First-principles data

LAK run on SiO2 (space group Ima2), neutral O vacancy (site 3 of 3), 36-atom cell, O-rich (remark: doubtful: it includes the strain energy of another functional's geometry) finished: defect formation energy = 5.82 eV
PBEsol run on tetragonal LaC2 (space group I4/mmm), neutral La vacancy, 24-atom cell, C-rich finished: defect formation energy = 5.11 eV
PBEsol run on LiSbS3 (space group R3c), neutral native S interstitial, 30-atom cell, from the pure elements finished: defect formation energy = 0.04 eV
r2SCAN run on CaN2 (space group I4/mmm), neutral N vacancy, 24-atom cell, N-rich finished: defect formation energy = 0.28 eV
vdW-DF2 run on Li2RhPtGa4 (space group R-3m), neutral Rh-on-Li antisite defect, 32-atom cell, from the pure elements (remark: doubtful: it includes the strain energy of another functional's geometry) finished: defect formation energy = 0.46 eV
r2SCAN run on K2GeAs2 (space group Ibam), neutral K vacancy, 30-atom cell, from the pure elements finished: defect formation energy = 2.21 eV
PBE+D3(BJ) run on tetragonal Bi2Pd, neutral Bi-on-Pd antisite defect, under -1.2% of biaxial strain in the (001) plane, 27-atom cell, Bi-rich (remark: doubtful) finished: defect formation energy = 1.71 eV
PBEsol run on HfTi2VO8 (space group Cmm2), neutral O vacancy (site 4 of 4), 24-atom cell, from the pure elements finished: defect formation energy = 3.67 eV
PBE run on Cd2TeSe (space group P-4m2), neutral Cd vacancy, 32-atom cell, from the pure elements (remark: doubtful) finished: defect formation energy = 2.65 eV
r2SCAN run on Ga2AlAs3 (space group P3m1), neutral As-on-Al antisite defect, 24-atom cell, from the pure elements (remark: doubtful: it includes the strain energy of another functional's geometry) finished: defect formation energy = 2.67 eV
PBE run on Bi2Sb2STe5 (space group P1), neutral Te vacancy (site 5 of 5), 30-atom cell, from the pure elements (remark: doubtful: it includes the strain energy of another functional's geometry) finished: defect formation energy = 0.88 eV
PBE run on CdZn7S8 (space group P3m1), neutral S vacancy (site 8 of 8), 48-atom cell, from the pure elements finished: defect formation energy = 3.16 eV
PBE run on Mg2PCl (space group P3m1), neutral Mg vacancy (4-fold site), 36-atom cell, from the pure elements finished: defect formation energy = 3.27 eV
r2SCAN+D3(BJ) run on cuprite Cu2O, neutral Cu vacancy, 24-atom cell, O-rich (remark: doubtful: it includes the strain energy of another functional's geometry) finished: defect formation energy = -0.10 eV
PBE run on NbTi3Si4 (space group Pmmm), neutral Ti vacancy (site 3 of 3), under -1.2% of biaxial strain in the (001) plane (on the ordered crystal's own axes), 32-atom cell, from the pure elements (remark: doubtful: it includes the strain energy of another functional's geometry) finished: defect formation energy = 1.38 eV
PBE+D3(BJ) run on In5P4Sb (space group I-4), neutral native Sb interstitial, 30-atom cell, from the pure elements (remark: doubtful: it includes the strain energy of another functional's geometry) finished: defect formation energy = 3.37 eV
PBE run on Al2InGaO6 (space group P-3m1), neutral O vacancy (next to 1 Al and 3 Ga), 30-atom cell, from the pure elements finished: defect formation energy = 5.08 eV
PET-MAD-S 1.6+D3(BJ) (machine-learned potential) run on Sb4S3Se3 (space group Pm), neutral S vacancy (site 2 of 6), 40-atom cell, from the pure elements finished: defect formation energy = 1.92 eV
PET-OMat-S (machine-learned potential) run on 1T'-MoTe2, neutral H in an interstitial position, 24-atom cell, Mo-rich (remark: doubtful: it includes the strain energy of another functional's geometry) finished: defect formation energy = 0.37 eV
PBE+rVV10L run on Cs3RbCl4 (space group Cmmm), neutral Cs-on-Rb antisite defect, 32-atom cell, from the pure elements (remark: doubtful: it includes the strain energy of another functional's geometry) finished: defect formation energy = -0.17 eV
revPBE run on Ga6AlAs7 (space group Cm), neutral As vacancy (site 6 of 7), 42-atom cell, from the pure elements (remark: doubtful: it includes the strain energy of another functional's geometry) finished: defect formation energy = 2.43 eV
PBE+D3(BJ) run on InTe (space group R3m), neutral In vacancy (site 1 of 2), under +1.2% of biaxial strain in the (0001) plane, 28-atom cell, In-rich (remark: doubtful) finished: defect formation energy = 1.65 eV
PET-OMat-S (machine-learned potential) run on Ga3Al2P4As (space group Cm), neutral H in an interstitial position, 30-atom cell, from the pure elements finished: defect formation energy = 1.27 eV
PET-OMat-S (machine-learned potential) run on Al3N2P (space group P3m1), neutral N vacancy (site 1 of 4), 36-atom cell, from the pure elements finished: defect formation energy = 4.85 eV